First-principles data

Compound; Symmetry; System; Theory; IP [eV]
orthorhombic Mg2AsN3; Cmc2_1; (010) slab, N termination above Mg2As, from the bulk band edges; HSE06; 5.85